[r2SCAN] BeNi8GdSi4 (I4/mcm, no. 140): volume = 12 Å3/atom